Computed values

Ru substituting for Cu at the Σ5 (310)[001] symmetric tilt grain boundary in fcc Cu, one Ru atom per 0.20 nm² of boundary, pulled along its normal at 0 K with the lateral lattice held, 40-site bicrystal 3.6 Å across at its narrowest with boundaries 12 Å apart; r2SCAN (remark: not checked against measurements; too small to tell from the scatter between runs); relative change in ideal tensile strength, (σ$_{max}$ − σ$_{max}$(clean GB))/σ$_{max}$(clean GB): 6.7 %